At the MACE-MPA-0 (machine-learned potential) level, MoW2O9 (Cmmm) shows an average volume per atom of 16 Å3/atom.
At the MACE-MPA-0 (machine-learned potential) level, VTi2C3 (I4/mmm) shows a frequency of the lowest Γ-point optical mode (negative values denote imaginary frequencies) of 224.8 cm⁻¹.
According to TPSS, hcp Pt has a density of states within about 0.2 eV of the Fermi energy of 1.749 states/eV per atom and a mean Fermi speed of 3.996 10⁵ m/s.
According to r²SCAN, Cr4Rb2O7 (Cm) has a net magnetization of 0.9 μB/atom.
According to GGA-PBE, AgAu (Pm) ([010]–[001] shear strain: +2.25%) has a density of states within about 0.2 eV of the Fermi energy of 0.256 states/eV per atom.
At the MACE-MPA-0 (machine-learned potential) level, MnTiN (I-4m2) shows an average volume per atom of 11 Å3/atom.
According to GGA-PBEsol, NiCuSrAs2 (I-4m2) ((110) plane strained biaxially by +0.75%) has a cell parameter a of 4.135 Å, a unit cell dimension c of 10.40 Å, a density of 6.718 g/cm^3, an average nearest-neighbour interatomic distance of 2.565 Å, a minimum distance from Ni to its nearest neighbors of 2.403 Å and a longest Ni–X distance (X = first-shell neighbor) of 2.403 Å.
According to SevenNet-l3i5 (machine-learned potential), HfTi4V2N7 (R3m) has a frequency of the lowest Γ-point optical mode (negative values denote imaginary frequencies) of 69.44 cm⁻¹.
According to GGA-PBE, BiRuLa2O6 (Fm-3m) has a net magnetization of 0.1 μB/atom.
At the PBE+U level, TlV6Li2O12 (P-3) shows a formation energy from the elements of -2.4 eV/atom.
At the SevenNet-l3i5 (machine-learned potential) level, TiZr3O8 (P-43m) shows a formation energy from the elements of -3.2 eV/atom.
According to GGA-PBEsol, ZrNbO4 (P-4m2) has an average volume per atom of 11 Å3/atom.
At the SevenNet-l3i5 (machine-learned potential) level, AgNi (Pm-3m) shows a formation energy from the elements of 0.3 eV/atom.
At the GGA-PBEsol level, a two-dimensional crystal of Bi2Se2Te (biaxially strained in plane by +1.6%) shows a strain energy of 3.885 meV atom⁻¹ and an avg. in-plane σ2D (tension > 0) of 1.204 N/m.
According to GGA-PBE, FeRuBi2O6 (Pmm2) (remark: doubtful) has an average volume per atom of 14 Å3/atom.
At the HSE level, a two-dimensional crystal of TiZrHfSe6 (biaxially strained in plane by +1.5%) shows a calculated direct gap Eg,dir of 1.431 eV.
At the SevenNet-l3i5 (machine-learned potential) level, TiZr3O6Se2 (Pm) shows a formation energy from the elements of -2.6 eV/atom.
According to PET-MAD-S 1.6 (machine-learned potential), RuZnP2 (R3m) has a GH of 6.62 GPa, a polycrystalline Young's modulus (Hill) of 19.43 GPa, a C11 of 124.4 GPa, a C12 of 107.4 GPa, a C13 of 76.60 GPa and a C33 of 115.1 GPa.
According to r2SCAN+SOC, a two-dimensional crystal of BiCl3 (uniaxial ΔL/L0 = -0.8% along the in-plane direction orthogonal to a shortest lattice vector) has an ionization potential (IP) of 8.1 eV.
At the GGA-PBEsol level, CoTiSi (Pnma) ([100]–[010] shear strain: +2.4%) shows a density of states within about 0.4 eV of the Fermi energy of 0.766 states/eV per atom, a strain energy of 3.076 meV atom⁻¹ and a shear stress component of 3.230 GPa.
According to LDA+SOC, TaTiGeSi3 (C222) ((010) plane strained biaxially by -1.5%) has a density of states within about 0.4 eV of the Fermi energy of 0.294 states/eV per atom.
According to SevenNet-0 (machine-learned potential), Al3YLa2O9 (Cmmm) ((001) plane strained biaxially by +1.6%) has a strain energy of 5.787 meV atom⁻¹ and a half-trace of the in-plane stress tensor (compression negative) of 5.236 GPa.
According to r²SCAN, TiHfO4 (Pmmm) (under uniaxial strain of -2.4% in the [100] direction) has a directional harmonic mean hole mass ⟨1/mh*⟩⁻¹ of 2.503 m₀, a strain energy of 8.703 meV atom⁻¹ and a uniaxial stress (tension positive) of -10.06 GPa.
At the r²SCAN level, Mn2NdSi2 (I4/mmm) (under uniaxial strain of +2% in the [001] direction) shows a net magnetization of 1.5 μB/atom. Experiment gives unstrained Mn2NdSi2 (ThCr2Si2 type, I4/mmm) a saturation moment per atom of 1.03 μB (powder, 4.2 K, at 20 kOe, Faraday method).
According to HSE06@PBE, NbBiLi2O6 (R-3) has a calculated direct gap Eg,dir of 2.959 eV.
At the GGA-PBE level, TaBiSr2O6 (Pmm2) (constrained to the Ba2BiTaO6 lattice) shows a calculated bandgap energy of 1.9 eV.
According to PET-OMat-S (machine-learned potential), Fe4Co3Pd (P4/mmm) has a GH of 58.02 GPa, a polycrystalline Young's modulus (Hill) of 156.5 GPa, a C11 of 260.8 GPa, a C12 of 87.08 GPa, a C13 of 162.5 GPa and a C33 of 212.5 GPa.
At the PBE+U level, TlMnF5 (Pnma) shows an average volume per atom of 16 Å3/atom.
At the revPBE level, MoWO6 (Pm) ((001) plane strained biaxially by +3%) shows a calculated bandgap energy of 1.8 eV.
At the GGA-PBE level, AgLi (R-3m) (constrained to the LiCu lattice) shows a density of states within about 0.2 eV of the Fermi energy of 0.300 states/eV per atom and a mean Fermi speed of 10.44 10⁵ m/s.
At the HSE06@PBE level, Ge3Sn3N8 (R-3m) ((11-20) plane strained biaxially by -2%) shows a calculated direct gap Eg,dir of 1.665 eV.
At the r²SCAN level, ZnSiO3 (Cm) shows a calculated direct gap Eg,dir of 1.595 eV.